Simulation summary

crystal; space group; case; functional; remark; result
ordered Si3.5Ge2.5C; #5; -; HSE06 hybrid DFT; doubtful: it includes the strain energy of another functional's geometry; heat of formation 0.1 eV/atom
CsVSe2; C2/c; (100) surface, 10.5 Å film; r2SCAN meta-GGA; -; E_vac − E_F 3.3 eV
Cs2K2Sb2Zn; #166; Ge dopant on a Sb site (Ge_Sb), 1-in-8 replacement; PBE0; -; "M_tot per cell 1 μB; highest spin moment of any atom 0.251 μB"
Ir3SSeTe4; #8; -; MS1; -; average DOS within approximately ±0.4 eV of the Fermi level 0.202 states/eV per atom
CsLaSTe; #160; neutral Cs vacancy defect (Vac_Cs), supercell size: 28 atoms, reference: pure elements; MACE-MPA-0 (machine-learned potential); -; formation energy 2.1 eV
Sn4Ti7; #166; -; PET-OMAD-S (machine-learned potential); -; K_0 108 GPa
barium holmium tantalate(100) surface; #87; 5.9-Å-thick slab; CHGNet 0.3.0 (machine-learned potential); doubtful; γ_surf 0.8 J/m^2
Pb3SnS4; Pmn21; -; r²SCAN0; -; "theoretical largest E_g near the Fermi energy 1.647 eV; theoretical E_gap (HOMO-LUMO) 1.647 eV"